DFT results

Calculations on the (001) surface plane of ordered WTe1.5Se0.5 (Cmce, orthorhombic) with r2SCAN+rVV10 yield a specific surface energy of 0.19 J m⁻².
With r2SCAN meta-GGA, we obtain for clinopyroxene MgGeO3 a crystallographic density Dx of 4.43 g/cm³, a decomposition energy ΔEd (compound minus competing phases) of -8 meV/atom and a cohesive energy (E_coh) of 5.17 eV atom⁻¹. When MgGeO3 (ilmenite, R-3) is measured, the density is 4.97 g/cm³.